crystal  symmetry  method  calculated absorption onset relative to the band gap [eV]  photon energy at which the direct absorption coefficient reaches 10 μm⁻¹ [eV]  α_dir(589 nm) [per μm]  ideal solar cell efficiency for a 0.5 μm thick absorber with direct absorption only [%]
La3N2Br3  Cmcm  r2SCAN+rVV10 shifted to the HSE06 gap  0.46  3.91  0.00  6.6
Rb4AgAuP2  C2/m  r2SCAN+rVV10 shifted to the HSE06 gap  0.52  2.45  0.61  19.5
MoPaLiO4  C2/m  r2SCAN+U shifted to the HSE06 gap  0.26  2.30  7.9  22.1
Au2AgRbS2  C2/m  r2SCAN+rVV10 shifted to the HSE06 gap  0.41  3.15  0.00  8.5
MgCdO2  R3m  r2SCAN shifted to the HSE06 gap  0.02  3.25  0.00  18.3
SnCoS  P2_1/c  r2SCAN shifted to the HSE06 gap  0.36  1.03  59  8.5
Ce2RbBr6  C2/c  r2SCAN+U shifted to the HSE06 gap  0.00  0.95  1.9  21.7
Bi2Pb2Se5  P-3m1  r2SCAN+rVV10 shifted to the HSE06 gap  0.44  1.78  16  22.0
MoCu2Se4  I-42m  r2SCAN+rVV10 shifted to the HSE06 gap  0.29  2.14  4.6  21.1
AgCeCsS3  Cmcm  r2SCAN+rVV10 shifted to the HSE06 gap  0.23  2.28  1.6  18.4
Pb2Rb3Br5Cl2  I4/mmm  r2SCAN+rVV10 shifted to the HSE06 gap  0.00  3.22  0.00  9.9
C6H6N2O2  P21/c  r2SCAN+rVV10 shifted to the HSE06 gap  0.13  2.83  0.00  8.5